amorphous InGaZnO₄, O atom (neighbours Ga at 1.86 Å (which has 4 O), Ga at 1.92 Å (5 O), Zn at 2.20 Å (5 O), In at 2.22 Å (6 O)), pristine structure from quench run 3, 1 eV line broadening, absolute energy scale set by the measured peak of ZnO by r²SCAN with half a core hole (remark: such values missed their lab check; a learned potential made the glass) -> leading-edge position of the O K-edge XAS at σ_abs = 0.25 Mb 532.95 eV, intensity-weighted mean energy of the O K-edge absorption (528–548 eV) 538.89 eV, photon energy of the 1st of 3 absorption maxima at the oxygen K edge 535.3 eV, O K-edge absorption peak energy (2nd of 3 peaks) 538.2 eV, O K-edge XAS peak energy E_peak (3rd of 3) 542.4 eV